Si0.5Ge0.5(100) 2×1 with a single H bonded to each dimer atom, etch step (*Ge)(*GeH)(*Si)SiH + Cl2(g) → (*Ge)(*Si)SiHCl + *GeHCl (Cl2 breaking the Si-Ge dimer bond), Si site, starting bonds (Å): H 1.49, Si 2.36, Ge 2.40, Ge 2.45, cell 1.22 nm² by rev-vdW-DF2//r2SCAN+rVV10 (remark: not checked against measurements; one random arrangement of the alloy) => reactant adsorption energy before reaction (negative means binding) -0.26 eV, energy change from the separated reactants to the product -3.03 eV
amorphous InGaZnO4 (bare surface), etch step CF3I(g) → CF3 (on 1 O) + I (on 2 Zn) (CF3I breaking its C-I bond), simulation cell of 1.16 nm² by RPBE//r2SCAN+rVV10 (remark: not checked against measurements; one patch of a glass that a learned potential made) => E_ads of the reactant (negative if bound) -0.20 eV, E_rxn (product minus isolated reactants) -1.94 eV
otherwise clean GaN(10-10) surface, reaction N2H4(g) + H* → N2H3* + H2(g) (exchange with a surface group; the molecule's H atom bonds to the surface group's H atom, and the rest of the molecule stays on the surface) at a surface Ga atom, A = 1.32 nm² per surface cell by ωB97M-V//r2SCAN+rVV10 (remark: not checked against measurements) => reactant adsorption energy (negative if bound) -2.14 eV, reaction energy from separated reactants to separated products -1.16 eV, ΔE_rxn from the separated reactants to the adsorbed products, prior to desorption -1.33 eV, energy cost of desorbing the gaseous product from the surface 0.18 eV
dimer-reconstructed Si(100)-(2×1) surface with each dimer atom capped by one H, etch step (*Si)2(*SiH)SiH + H2(g) → (*Si)2SiH2 + *SiH2 (H2 breaking the Si-Si dimer bond), surface area of 1.18 nm² per cell by RPBE//r2SCAN+rVV10 (remark: not checked against measurements) => reactant adsorption energy before reaction (negative means binding) 0.04 eV, energy change from the separated reactants to the product 0.09 eV
otherwise hydrogen-covered (0001) face of 4H-SiC with bilayer steps, reaction GeH4(g) → GeH3* + H* (dissociative adsorption; GeH3 goes to the C atom and H to the Si atom) at an atom of a step's edge and a top atom bonded to it (bare C and bare Si), A = 2.62 nm² per surface cell by r2SCAN+rVV10 (remark: not checked against measurements) => reactant adsorption energy (negative if bound) -0.50 eV, energy change on going from the separated reactants to the product -2.46 eV, reaction energy relative to the separated reactants, product at the best site found -3.06 eV
hydroxylated α-cristobalite SiO2(101) with 4.9 single silanols per nm², reaction O-SiH2I* + O3 → O-SiHI(OOOH)* (oxidant's insertion; following O-H* + SiH2I2 → O-SiH2I* + HI; the grafted Si is bonded to one O of the surface), A = 1.63 nm² per surface cell by r2SCAN+rVV10 (remark: not checked against measurements) => reactant adsorption energy (negative if bound) -0.41 eV, energy change on going from the separated reactants to the product -3.81 eV
hydroxylated α-Al2O3(0001) with 15.3 bridging OH/nm², reaction O-H* + SiMe3(OEt) → O-SiMe3* + EtOH (first ligand exchange), A = 1.37 nm² per surface cell by HSE06-D3(BJ)//r2SCAN+rVV10 (remark: not checked against measurements) => reactant adsorption energy (negative if bound) -0.91 eV, reaction energy from separated reactants to separated products 1.46 eV, reaction energy at the most stable site found, from separated reactants to separated products -0.18 eV, ΔE_rxn from the separated reactants to the adsorbed products, prior to desorption 0.70 eV, energy cost of desorbing the gaseous product from the surface 0.75 eV
H/Ge(110) surface, H-covered everywhere but the reaction site, reaction PH2C(CH3)3(g) → PH2* + C(CH3)3* (dissociative adsorption) at two bonded surface atoms (bare Ge and bare Ge), A = 1.36 nm² per surface cell by RPBE//r2SCAN+rVV10 (remark: not checked against measurements) => reactant adsorption energy (negative if bound) -0.25 eV, energy change on going from the separated reactants to the product 0.15 eV